Computed values

Q: What does vdW-DF3-opt2 give for the (010) surface of Ru5Pt2 (Immm) (9.5 Å film)?
A: The work function is 5.35 eV.

Q: What does HSE06 hybrid DFT give for the (100) surface of BaRh2Zn2 (I4/mmm) (9.0 Å film)?
A: The work function is 3.50 eV.

Q: What does HSE06 hybrid DFT give for a (100) film of ZrS (about 9 Å thick, with Te for the outermost S)?
A: The work function is 3.80 eV.

Q: What does MS-B86bl give for the hexagonal Al2B6Mg (10-10) surface (#191) (13.6 Å thin film) (remark: doubtful)?
A: The work function is 4.92 eV.

Task: estimate the HSE06 hybrid DFT result for the (100) surface of ScZr2Zn5 (I4/mmm) (4.4 Å film).
Answer: work function 3.91 eV

Task: estimate the PBEsol+SOC result for the trigonal AgCo2 (10-10) surface (#164) (6.8 Å thin film).
Answer: work function 4.81 eV

Q: What does DFT (PBEsol) give for the hexagonal Au2In3PtY3 (10-10) surface (#189) (6.6 Å thin film)?
A: The work function is 3.38 eV.

Q: What does DFT (PBEsol) give for the (11-20) surface of La2SbSe (R-3m) (4.4 Å film)?
A: The work function is 2.92 eV.